1. clean Cu(111), N atom (bonded to 2 C and W, and to Cu of the surface; one of 2 alike) of intact adsorbed W(NtBu)2(NMe2)2, at a coverage of 0.67/nm²: r²SCAN ΔSCF on r²SCAN+rVV10 geometries (remark: not checked against measurements) core-level N 1s binding-energy shift (relative to N bonded to 2 C and W in gaseous W(NtBu)2(NMe2)2, after adding the adsorbate-free surface's work function) 0.19 eV, initial-state part of the N 1s shift (relative to N bonded to 2 C and W in gaseous W(NtBu)2(NMe2)2, after adding the adsorbate-free surface's work function) 2.27 eV, final-state (screening) part of the N 1s shift (relative to N bonded to 2 C and W in gaseous W(NtBu)2(NMe2)2, after adding the adsorbate-free surface's work function) -2.08 eV
2. Ru(0001) with one fcc-bound H atom per top-layer Ru atom, N atom (in a molecule with no bond to the surface; bonded to N and C) of intact adsorbed benzotriazole, at a coverage of 0.99/nm²: RPBE ΔSCF on r²SCAN+rVV10 geometries (remark: not checked against measurements; a charge-transfer final state, so the main line may lie higher) core-level N 1s binding-energy shift (relative to N bonded to N and C in gaseous benzotriazole, after adding the adsorbate-free surface's work function) -1.50 eV
3. aminated monoclinic HfO2(001), with 3.8 bridging NH2 and 3.8 bridging OH per nm², N atom (bonded to 2 C and Hf, and to Hf of the surface) of intact adsorbed Hf(NMe2)4, coverage 0.95 per nm²: PBEsol ΔSCF on r²SCAN+rVV10 geometries (remark: not checked against measurements; the surface is metastable, as it has a lower form; at best metastable, as a reacted form is lower) N 1s core-level shift with respect to N bound to 2 C and Hf in gas-phase Hf(NMe2)4 -1.16 eV
4. bare anatase TiO2(101), N atom (in C2H6N; bonded to 2 C, and to Ti of the surface; one of 2 alike) of the adsorbed product of the step Hf(NMe2)3* → Hf(NMe2)2* + NMe2* (earlier: Hf(NMe2)4 dissociates at its bond to NMe2), coverage 0.86 per nm²: r²SCAN ΔSCF on r²SCAN+rVV10 geometries (remark: not checked against measurements; the product may have lower forms) N 1s core-level shift with respect to N bound to 2 C and Hf in gas-phase Hf(NMe2)4 0.28 eV, ΔBE_initial(N 1s) relative to N bound to 2 C and Hf in gas-phase TDMAHf 1.61 eV, N 1s BE shift, final-state part (ref. N bonded to 2 C and Hf in TDMAH gas) -1.33 eV
5. α-cristobalite SiO2(101) slab terminated by 2.4 Me3SiO and 2.4 OH groups per nm² of surface, N atom (in NH; bonded to H, and to C and Si of the surface; accepting an H bond from O, donating an H bond to O) of reacted NH (turned into CH4N (with CH3 from the slab, on Si)), at a coverage of 0.61/nm²: PBEsol ΔSCF on r²SCAN+rVV10 geometries (remark: not checked against measurements; one of several forms of this termination; other products may be lower) N 1s BE shift from N with 3 bonded H neighbors in NH3 vapor -1.93 eV
6. bare wurtzite ZnO(10-10) surface, N atom (in C4H10N; bonded to 2 C, and to 2 Zn of the surface) of the adsorbed product of the step SiH2(NEt2)2 → SiH2(NEt2)* + NEt2*, at a coverage of 0.75/nm²: PBEsol ΔSCF on r²SCAN+rVV10 geometries (remark: not checked against measurements; the product may have lower forms) N 1s core-level BE shift referenced to N bonded to 2 C and Si in the isolated BDEAS precursor -0.36 eV
7. clean Mo(110), N atom (in C8H20N2Si; bonded to 2 C and Si) of reacted SiH2(NEt2)2 (split into C8H21N2Si (on Mo) and H (on Mo)), at a coverage of 0.65/nm²: RPBE ΔSCF on r²SCAN+rVV10 geometries (remark: not checked against measurements; other products may be lower) core-level N 1s binding-energy shift (relative to N bonded to 2 C and Si in gaseous SiH2(NEt2)2, after adding the adsorbate-free surface's work function) -0.84 eV
8. metal-insulator-metal stack of monoclinic (010) HfO2 with (001) TiN electrodes and an additional oxygen dose of 3.7 × 10¹⁴ atoms/cm², N atom (bonded to 5 Ti at 2.05 to 2.10 Å; 2.2 Å from the defect's centre; 4.2 Å into the electrode from the electrode's outer plane) at a Ti vacancy (4.2 Å into the electrode from the electrode's outer plane) in a stack: LAK ΔSCF on r²SCAN geometries (remark: atoms' shifts narrowly missed their lab check; one small model of the interface) N 1s core-level shift (CLS) referenced to the same atom in the defect-free cell -0.61 eV
9. GaN capped with Si3N4 on its polar surfaces, N atom (bonded to 1 N at 1.61 Å and 3 Si at 1.74 to 1.99 Å; 1.6 Å from the defect's centre; 4.7 Å into the amorphous Si3N4 from the interface at the Ga face (0001) of GaN) at an N dangling bond (backed by two Si) (charge +1; 3.6 Å into the amorphous Si3N4 from the interface at the Ga face (0001) of GaN) in a stack: r²SCAN ΔSCF on HSE06 geometries (remark: atoms' shifts narrowly missed their lab check; one small model of the interface) N 1s core-level shift (CLS) referenced to the same atom in the defect-free cell 2.69 eV
10. clean (110)-oriented RuAl surface, N atom (bonded to 2 H and C, and to Ru of the surface) of intact adsorbed EtNH2, at a coverage of 1.00/nm²: r²SCAN ΔSCF on r²SCAN+rVV10 geometries (remark: not checked against measurements) core-level N 1s binding-energy shift (relative to N bonded to 2 H and C in gaseous EtNH2, after adding the adsorbate-free surface's work function) -0.12 eV, initial-state part of the N 1s shift (relative to N bonded to 2 H and C in gaseous EtNH2, after adding the adsorbate-free surface's work function) 2.81 eV, final-state (screening) part of the N 1s shift (relative to N bonded to 2 H and C in gaseous EtNH2, after adding the adsorbate-free surface's work function) -2.93 eV
11. hydroxylated alpha-phase Al2O3 (0001) with 15.3 × 10¹⁴ bridging OH groups per cm², N atom (in C4H12N2Sb; bonded to 2 C and Sb; accepting an H bond from O; one of 2 alike) of the adsorbed product of the step O-H* + Sb(NMe2)3 → O-Sb(NMe2)2* + HNMe2, at a coverage of 0.73/nm²: PBEsol ΔSCF on r²SCAN+rVV10 geometries (remark: not checked against measurements; the product may have lower forms; less sure, as electrons probably drifted into a level that the hole pulls down) core-level N 1s binding-energy shift (relative to N bonded to 2 C and Sb in gaseous Sb(NMe2)3) -0.75 eV
12. Si0.5Ge0.5(100) passivated with OH on the Si end and H on the Ge end of every dimer, switching sides from one dimer to the next in the row, N atom (in C8H25N4Zr; bonded to H, 2 C and Zr) of reacted Zr(NMe2)4 (turned into C8H25N4Zr (with H from the slab, on O)), at a coverage of 0.82/nm²: PBEsol ΔSCF on r²SCAN+rVV10 geometries (remark: not checked against measurements; one random arrangement of the alloy; other products may be lower) N 1s BE shift vs. N bonded to 2 C and Zr in TDMAZ vapor 1.31 eV
13. Si3N4/Si(001), N atom (bonded to 1 H at 1.02 Å and 2 Si at 1.77 to 1.79 Å; bonded to the added H; 0.4 Å into the Si from the interface) at interstitial H (charge +1; 0.4 Å into the amorphous Si3N4 from the interface) in a stack: PBEsol ΔSCF on HSE06 geometries (remark: atoms' shifts narrowly missed their lab check; one small model of the interface; a bond of the stack has broken) N 1s core-level shift (CLS) referenced to the same atom in the defect-free cell 0.65 eV, N 1s ΔBE, initial-state part (with defect minus without, same atom) 0.64 eV, N 1s chemical shift due to final-state effects, relative to the same atom in the defect-free system 0.01 eV
14. h-boron nitride [P6_3/mmc], pair made of C at the B position and a B monovacancy, at the measured lattice, charge -2, atom: N with 1 C at 1.28 Å and 1 B at 1.41 Å, 1.3 Å from the defect: HSE06 ΔSCF on r²SCAN geometries (remark: such values missed their lab check) change in nitrogen 1s binding energy from its perfect-crystal value -2.93 eV
15. Si2N2O/Si(001), N atom (bonded to 4 Si at 1.84 to 1.88 Å; 1.8 Å from the defect's centre; 2.9 Å into the amorphous Si2N2O from the interface) at a Si dangling bond (backed by two N and one O) (charge +1; 3.6 Å into the amorphous Si2N2O from the interface) in a stack: HSE06 ΔSCF (remark: atoms' shifts narrowly missed their lab check; one small model of the interface) N 1s core-level shift (CLS) referenced to the same atom in the defect-free cell 2.04 eV
16. bare Co(0001), N atom (in C5H16NSi2; bonded to H and 2 Si, and to Co of the surface) of reacted SiMe3(NHSiMe3) (split into C5H16NSi2 (on Co) and CH3 (on Co)), coverage 0.68 per nm²: RPBE ΔSCF on r²SCAN+rVV10 geometries (remark: not checked against measurements; other products may be lower) core-level N 1s binding-energy shift (relative to N bonded to H and 2 Si in gaseous SiMe3(NHSiMe3), after adding the adsorbate-free surface's work function) -0.39 eV
17. wurtzite gallium nitride, pair made of B at the Ga position and In at the Ga position, charge 0, atom: N with 1 B at 1.62 Å, 2 Ga at 1.98 to 1.99 Å and 1 In at 2.14 Å, 1.6 Å from the defect: HSE06 ΔSCF on r²SCAN geometries (remark: such values missed their lab check) change in nitrogen 1s binding energy from its perfect-crystal value 0.06 eV
18. Al0.25Ga0.75N capped with Si3N4 on its polar surfaces, N atom (bonded to 2 Al at 1.84 to 1.96 Å and 2 Ga at 1.90 to 1.91 Å; 4.6 Å from the defect's centre; 1.3 Å into the Al0.25Ga0.75N from the interface at the N face (000-1) of Al0.25Ga0.75N) at an N vacancy (charge +2; spin moment 1 μB; 5.8 Å into the Al0.25Ga0.75N from the interface at the N face (000-1) of Al0.25Ga0.75N) in a stack: HSE06 ΔSCF (remark: atoms' shifts narrowly missed their lab check; one small model of the interface; the mean of any spin-split line) N 1s binding energy shift referenced to the average in the interior of defect-free Al0.25Ga0.75N 0.38 eV
19. SiO2/Si3N4 stack, N atom (bonded to 3 Si at 1.73 to 1.79 Å; 2.5 Å from the defect's centre; 3.2 Å into the amorphous Si3N4 from the interface) at interstitial O (charge -2; 2.6 Å into the amorphous Si3N4 from the interface) in a stack: PBEsol ΔSCF on HSE06 geometries (remark: atoms' shifts narrowly missed their lab check; one small model of the interface) N 1s core-level shift with respect to the mean binding energy in the interior of a-Si3N4 without the defect -1.56 eV, N 1s core-level shift in the initial-state approximation, relative to the average for atoms inside the amorphous Si3N4 in the absence of the defect -1.57 eV, ΔBE(N 1s), final-state component, w.r.t. avg. BE inside defect-free a-Si3N4 0.01 eV
20. Al2SiO5 on GaN(0001), N atom (bonded to 3 Ga at 1.93 to 1.95 Å and 1 Ge at 2.03 Å; bonded to the added Ge; 1.6 Å into the GaN from the interface at the Ga face (0001) of GaN) at a Ga dangling bond (backed by three N) with Ge in place of the Ga (charge 0; 0.6 Å into the GaN from the interface at the Ga face (0001) of GaN) in a stack: HSE06 ΔSCF (remark: atoms' shifts narrowly missed their lab check; one small model of the interface) N 1s binding energy shift referenced to the average in the interior of defect-free GaN -0.01 eV
21. SiO2/GaN(1-100) interface, N atom (bonded to 1 Si at 1.78 Å and 3 Ga at 1.88 to 1.96 Å; 1.9 Å from the defect's centre; 0.9 Å into the GaN from the interface) at a Ga dangling bond (backed by three N) (charge +1; 1.0 Å into the GaN from the interface) in a stack: HSE06 ΔSCF (remark: atoms' shifts narrowly missed their lab check; one small model of the interface) N 1s core-level shift (CLS) referenced to the same atom in the defect-free cell 1.09 eV
22. distorted, bare (100) slab of cubic TaN, N atom (in C6H18N3Sn; bonded to 2 C and Sn) of reacted Sn(NMe2)4 (split into C6H18N3Sn (on Ta) and C2H6N (on Ta)), at a coverage of 0.65/nm²: PBEsol ΔSCF on r²SCAN+rVV10 geometries (remark: not checked against measurements; the thin slab distorts; the surface is metastable, as it has a lower form; the slab is probably too thin, so it may be 0.4 eV off; other products may be lower; the hole is probably overscreened in this small cell) work-function-corrected N 1s binding energy shift (adsorbate-free surface Φ added) from N bonded to 2 C and Sn in tetrakis(dimethylamido)tin(IV) vapour -1.19 eV
23. bare β-Si3N4(0001), N atom (bonded to 2 C and Hf) of intact adsorbed HfCp(NMe2)3, coverage 0.67 per nm²: PBEsol ΔSCF on r²SCAN+rVV10 geometries (remark: not checked against measurements; the surface is metastable, as it has a lower form; partly dissociated, with a bond stretched by over 18%; at best metastable, as a reacted form is lower) core-level N 1s binding-energy shift relative to N bonded to 2 C and Hf in gaseous HfCp(NMe2)3, a mean over 3 such atoms 0.36 eV
24. clean (10-10)-oriented AlN surface, N atom (in C2H6N; bonded to 2 C, and to Al of the surface) of the adsorbed product of the step Ti(NMe2)4 → Ti(NMe2)3* + NMe2*, at a coverage of 1.08/nm²: PBEsol ΔSCF on r²SCAN+rVV10 geometries (remark: not checked against measurements; the product may have lower forms) N 1s CLS vs. N bonded to 2 C and Ti in gaseous tetrakis(dimethylamido)titanium(IV) -0.29 eV
25. Al0.25Ga0.75N grown pseudomorphically on GaN(0001), N atom (bonded to 4 Ga at 1.88 to 1.99 Å; 2.7 Å from the defect's centre; 4.3 Å into the GaN from the interface at the Ga face (0001) of GaN) at interstitial H (charge +1; 2.4 Å into the GaN from the interface at the Ga face (0001) of GaN) in a stack: HSE06 ΔSCF (remark: atoms' shifts narrowly missed their lab check; one small model of the interface; the alloy is an ordered stand-in) N 1s binding energy shift referenced to the average in the interior of defect-free GaN 0.61 eV
26. amorphous Al2O3 sandwiched between TaN(001) electrodes with 4.8 additional O atoms/nm², N atom (bonded to 4 Ta at 2.03 to 2.38 Å and 1 La at 2.51 Å; bonded to the added La; in the electrode's outer plane) at La on Ta's site (0.8 Å outside the electrode's outer plane) in a stack: PBEsol ΔSCF on r²SCAN geometries (remark: atoms' shifts narrowly missed their lab check; one small model of the interface; the stack has a lower, rebuilt form; includes a wider rearrangement of the stack; atoms move off their sites) N 1s core-level shift (CLS) referenced to the same atom in the defect-free cell -0.86 eV, N 1s ΔBE, initial-state part (with defect minus without, same atom) -0.84 eV, N 1s chemical shift due to final-state effects, relative to the same atom in the defect-free system -0.02 eV
27. bare Si(100) slab with p(2×2) dimer buckling, N atom (in C6H18N3Ti; bonded to 2 C and Ti, and to Si of the surface) of the adsorbed product of the step Ti(NMe2)4 → Ti(NMe2)3* + NMe2*, at a coverage of 0.85/nm²: r²SCAN ΔSCF on r²SCAN+rVV10 geometries (remark: not checked against measurements; the product may have lower forms) N 1s CLS vs. N bonded to 2 C and Ti in gaseous tetrakis(dimethylamido)titanium(IV) 1.78 eV, initial-state part of the N 1s shift (relative to N bonded to 2 C and Ti in gaseous Ti(NMe2)4) 3.33 eV, final-state (screening) part of the N 1s shift (relative to N bonded to 2 C and Ti in gaseous Ti(NMe2)4) -1.55 eV
28. hydroxylated monoclinic ZrO2(-111), with 4.5 bridging OH per nm², N atom (bonded to 2 C and Si, and to Zr of the surface; one of 2 alike) of intact adsorbed SiH(NMe2)3, coverage 0.75 per nm²: PBEsol ΔSCF on r²SCAN+rVV10 geometries (remark: not checked against measurements; a bond of the surface opens) EB(N 1s) − EB(N 1s, N bonded to 2 C and Si in gas-phase SiH(NMe2)3) 0.10 eV